Q: What does HSE06 give for an O vacancy in amorphous In-Si oxide (In:Si = 5:1) (mean over 6 sites with 4 In around the O site) (remark: a learned potential made the glass; probably too shallow; leaves out levels buried in the valence band; some of its traps are shallow in r2SCAN, and may ionise in a larger cell)?
A: The occupied defect Kohn–Sham eigenvalue relative to the CBM, charge 0 is -0.91 eV.